Ni₂RhInB (nickel rhodium indium boride) [P4/mmm]; r2SCAN; L*: 76; a* value: -3; CIELAB yellow-blue coordinate b*: 8; CIELAB chroma C*: 9
C16 Zr₂Rh; r2SCAN; L*: 81; a* value: -2; CIELAB yellow-blue coordinate b*: 6; CIELAB chroma C*: 6
Mg8CuZn4 [I4/m]; r2SCAN; L*: 95; a* value: 0.00; CIELAB yellow-blue coordinate b*: 1; CIELAB chroma C*: 1
As1 Ge3 La1 Rh6 [P6̄m2]; r2SCAN; L*: 77; a* value: 1; CIELAB yellow-blue coordinate b*: 0.00; CIELAB chroma C*: 1
Ti₃PtO (titanium platinum oxide) [Cmcm]; r2SCAN; L*: 81; a* value: 0.00; CIELAB yellow-blue coordinate b*: 6; CIELAB chroma C*: 6
intermetallic MgAg₄In [C2/m]; r2SCAN; L*: 86; a* value: 4; CIELAB yellow-blue coordinate b*: -1; CIELAB chroma C*: 4
intermetallic Mg₆SnBi₂ [Immm]; r²SCAN+rVV10; L*: 72; a* value: 2; CIELAB yellow-blue coordinate b*: -7; CIELAB chroma C*: 8
intermetallic Sc₃NiRu₂In₃ [P6̄2m]; r2SCAN; L*: 76; a* value: 1; CIELAB yellow-blue coordinate b*: -1; CIELAB chroma C*: 1
La1 O1 P1 Ru1 [P4/nmm]; r2SCAN; L*: 69; a* value: 7; CIELAB yellow-blue coordinate b*: 1; CIELAB chroma C*: 7
Sr2NiIrIn4 [Amm2]; r2SCAN; L*: 75; a* value: 5; CIELAB yellow-blue coordinate b*: 3; CIELAB chroma C*: 5
As1 C1 Ti1 V1 [P6̄m2]; r2SCAN; L*: 76; a* value: -1; CIELAB yellow-blue coordinate b*: 9; CIELAB chroma C*: 9
YPt4Sn12 [Im-3]; r2SCAN; L*: 82; a* value: -4; CIELAB yellow-blue coordinate b*: 0.00; CIELAB chroma C*: 4